| crystal | space group | system | theory | remark | result |
|---|---|---|---|---|---|
| (110) face of GaAs with no preadsorbed species | - | etch step *GaCl2 + HCl(g) → *GaCl2-Cl + H (on 1 As), where Cl is shared with Ga (HCl splitting its H-Cl bond; once the site has reacted with 2 HCl), simulation box with 1.35 nm² in-plane area | r²SCAN+rVV10 | not checked against measurements | initial-state adsorption energy Ead (negative for binding) -0.40 eV; E_rxn (product minus isolated reactants) -0.86 eV |
| clean Co(0001) surface | - | band of the Co-C stretch of CH bonded to two C and Co (mixed with the motion of the slab's own bonds; one mode per cell) at the reacting site after the step aniline → NHPh* + H* (aniline dissociates at a bond to H), computational cell 0.8 nm² in area | rev-vdW-DF2 | the product may have lower forms | average length of the stretching bonds 2.030 Å |
| initially clean Ru(0001) with 11.9 O atoms added per nm² | - | recoil ejection of O from the surface, O knocked outward at 0° to the surface normal, no atom higher, 3 O-Ru bonds to the substrate, 0.76 nm² supercell at 0 K | r²SCAN+rVV10 on r²SCAN geometries | the same calculation in r2SCAN missed its lab check on differences between elements' cohesive energies | single-point removal energy of neutral O with no geometry optimization 5.20 eV |
| amorphous InGaZnO_x (In/Ga/Zn molar ratio 5/1/6) | - | O atom (bonded to 1 In and 3 Zn; 3.56 Å from the defect) at interstitial H (charge -1; as a hydroxyl; nearest metals Zn at 2.3 Å, Zn at 2.4 Å, Zn at 2.5 Å, In at 2.9 Å and Zn at 2.9 Å) | HSE06 on r²SCAN geometries | such values missed their lab check; a learned potential made the glass; it may ionize in a larger cell; metals trap two of the electrons, and in HSE06 such forms are almost never as stable as charge +1; includes a lasting rearrangement of the glass | ¹⁷O QCC (C_Q) -1.73 MHz |
| tantalum hemicarbide (Ta₂C) | No. 164 | Ir on the C site, chemical potentials bounded by the elemental phases or spontaneous vacancy formation, competing compounds not considered | PBEsol on r²SCAN geometries | not checked against measurements | solution energy of Ir under Ta-rich conditions, relative to bulk Ir 4.57 eV; solution energy of Ir under C-rich conditions, relative to bulk Ir 6.57 eV |
| low-cristobalite SiO₂(101) carrying 4.9 single silanol (≡Si–OH) sites per nm² | - | etch step (*NH)Si(CH3)3 + HF(g) → *NH2 + SiF(CH3)3(g) (HF breaking the last Si-N back bond), simulation box with 1.63 nm² in-plane area | r²SCAN+rVV10 | the saddle covers only a later part of the step; charges from the smooth valence density | Bader charge QB (reacting N, TS) -1.67 e; Bader charge QB (reacting Si, TS) 2.86 e; Bader charge QB (reacting F, TS) -0.88 e; Bader charge QB (reacting H, TS) 0.49 e |
| gaseous Rh(NH2)3 | - | name: triamidorhodium | binary-encounter-Bethe (BEB) theory on G0W0 levels//ωB97X-D3(BJ) | not checked against measurements | maximum of the total ionization cross section σ_ion(E) for electron collisions 16.4 Å²; peak position of the electron-impact ionization cross section 74 eV |
| clean monoclinic HfO₂(1̄11) surface | - | S atom (in ClOS; bonded to O and Cl, and to O of the surface) of reacted SOCl2 (split into ClOS (on Hf and O) and Cl (on Hf)), coverage = 0.76/nm2 | PBEsol ΔSCF on r²SCAN+rVV10 geometries | not checked against measurements; other products may be lower; less sure, as electrons probably drifted into a level that the hole pulls down | S 2p3/2 CLS (ref. S bonded to O and 2 Cl in SOCl₂ gas) -1.84 eV |